{"formula": "Ti6Rh7Ga16", "sg": "Fm-3m", "xc": "r2SCAN", "Ti 3d orbital occupancy per atom": 2.9, "titanium 3d band centre (filled states only, Fermi level at zero) [eV]": -1.37, "Rh 4d orbital occupancy per atom": 8.4, "rhodium 4d band centre (filled states only, Fermi level at zero) [eV]": -2.89, "Ga 4s orbital occupancy per atom": 1.0, "gallium 4s band centre (filled states only, Fermi level at zero) [eV]": -7.20}
{"formula": "Y8CN3S3", "sg": "R-3m", "xc": "r2SCAN", "remark": "metallic, and in good metals electrons carry most of the heat", "Pugh's ratio B/G": 1.49, "longitudinal speed of sound [km/s]": 6.47, "v_t [km/s]": 3.85, "mean sound velocity v_m [km/s]": 4.26, "Debye temp. [K]": 477, "κ_L,min [W/m-K]": 1.1}
{"formula": "BiFeSbO6", "sg": "P312", "case": "Sb-121 Moessbauer spectrometry", "xc": "r2SCAN", "Sb Mössbauer isomer shift with respect to InSb [mm/s]": 7.80, "e²qQ for Sb [mm/s]": -1.52, "electric field gradient V_zz at Sb [×10²¹ V/m²]": 3.46, "EFG asymmetry (Sb)": 0.00}
{"formula": "MgPd3Au2", "sg": "P-62m", "xc": "r2SCAN", "average Mg Bader charge [e]": 1.64, "average Pd Bader charge [e]": -0.24, "average Au Bader charge [e]": -0.47}
{"formula": "Ca2NiRh3Sn4", "sg": "P-4m2", "xc": "r2SCAN", "R at λ = 450 nm [%]": 45, "R at λ = 550 nm [%]": 57, "R at λ = 633 nm [%]": 60, "R at λ = 650 nm [%]": 61}
{"formula": "MgNbMn4", "sg": "F-43m", "xc": "r2SCAN", "orbital-resolved DOS at E_F for Nb 4d (eV⁻¹ per Nb atom)": 0.63, "orbital-resolved DOS at E_F for Mn 3d (eV⁻¹ per Mn atom)": 0.53}
{"formula": "MnSn4Te5", "sg": "I4", "xc": "r2SCAN+rVV10", "magnetization M [μB/atom]": 0.0}
{"formula": "Zr4Sb3", "sg": "I-43d", "xc": "r2SCAN", "nearest-neighbour bond length d(Zr–Sb) [angstrom]": 2.94}
{"formula": "Cs2Br3Cl6", "sg": "C2/c", "xc": "r2SCAN+rVV10", "energy above the hull (EAH) [meV atom⁻¹]": 72, "cohesive energy E_c [eV/atom]": 2.21, "calculated density [g/cc]": 3.28}
{"formula": "BaCaMoF7", "sg": "P21/c", "xc": "r2SCAN+U", "separation of the two highest valence bands in the VBM spin channel [eV]": 0.00, "energy distance to the opposite-spin VBM [eV]": 2.50}
{"formula": "NaWO2(PO4)", "sg": "P21/c", "xc": "r2SCAN", "energy above the hull (EAH) [meV atom⁻¹]": 0.0, "cohesive energy E_c [eV/atom]": 5.65, "calculated density [g/cc]": 4.84, "DFT+SOC formation energy [eV/atom]": -2.372}
{"formula": "CsYVCl6", "sg": "P312", "xc": "r2SCAN+U+rVV10", "depth of the opposite-spin VBM below the overall VBM [eV]": 2.44, "opposite-spin conduction band edge above the CBM [eV]": 0.00}
{"formula": "Li5Au5Ge2", "sg": "R-3m", "xc": "r2SCAN", "electronic density of states N(E_F) with SO coupling [per eV per atom]": 0.28}
{"formula": "C12H14N2O", "sg": "P-1", "xc": "r2SCAN+rVV10", "calculated direct gap E_g^dir [eV]": 1.49}
{"formula": "Ni2SnSe3", "sg": "R-3m", "case": "Sn-119 Moessbauer spectrometry", "xc": "r2SCAN+rVV10", "Sn isomer shift δ (vs. CaSnO3 or SnO2) [mm/s]": 3.20, "Sn quadrupole splitting [mm/s]": 0.72, "electric field gradient V_zz at Sn [×10²¹ V/m²]": -8.70, "EFG asymmetry (Sn)": 0.00}
{"formula": "Sc3Pt4In", "sg": "R-3m", "xc": "r2SCAN", "shear modulus μ [GPa]": 34.1, "E-modulus [GPa]": 95.0, "lateral contraction ratio ν": 0.39, "calculated density [g/cc]": 12.1, "incompressibility K [GPa]": 146, "universal anisotropy index A^U": 1.5}
{"formula": "Rb4AgAuP2", "sg": "C2/m", "xc": "HSE06", "calculated E_g [eV]": 1.6}
{"formula": "Ba2PtZn3Ga4", "sg": "P-4m2", "xc": "r2SCAN", "orbital-resolved DOS at E_F for Ba 5d (eV⁻¹ per Ba atom)": 0.57, "orbital-resolved DOS at E_F for Pt 5d (eV⁻¹ per Pt atom)": 0.29, "orbital-resolved DOS at E_F for Zn 3d (eV⁻¹ per Zn atom)": 0.013, "orbital-resolved DOS at E_F for Ga 4s (eV⁻¹ per Ga atom)": 0.048, "orbital-resolved DOS at E_F for Ga 4p (eV⁻¹ per Ga atom)": 0.49}
{"formula": "BaAg2SnGe", "sg": "P4/nmm", "xc": "r2SCAN", "interband contribution to ε_2 at 3 eV": 12, "interband contribution to ε_2 at 5 eV": 6.2}
{"formula": "C32H16I2N8Sn", "sg": "P-1", "xc": "r2SCAN+rVV10", "electron effective mass m_e* (5° off the b-axis) [m₀]": 1.2, "m_e* at 17° from the (100) plane normal [m₀]": 6.5, "m_e* at 18° from [1−11] [m₀]": 16}
{"formula": "V2Si", "sg": "Pnma", "xc": "r2SCAN", "V 3d orbital occupancy per atom": 4.0, "vanadium 3d band centre (filled states only, Fermi level at zero) [eV]": -2.00, "Si 3p orbital occupancy per atom": 3.1, "silicon 3p band centre (filled states only, Fermi level at zero) [eV]": -3.95}
{"formula": "AgBiOS", "sg": "P4/nmm", "xc": "r2SCAN shifted to the HSE06 gap", "long-wavelength index of refraction": 2.96, "electronic contribution to the dielectric constant": 8.75, "real refractive index (589 nm)": 3.35, "long-wavelength birefringence": 0.103, "birefringence Δn at 589 nm": 0.166, "direct absorption edge (α = 1 μm⁻¹) [eV]": 1.76}
{"formula": "K2CdZnAs2", "sg": "Ibam", "xc": "HSE06", "calculated direct gap E_g^dir [eV]": 1.10, "calculated band gap with SOC [eV]": 1.02}
{"formula": "CuAu5Ge", "sg": "C2/c", "xc": "r2SCAN", "absolute value of eQV_zz/h at the germanium nucleus [MHz]": 34.6, "highest NQR transition frequency for Ge [MHz]": 5.75}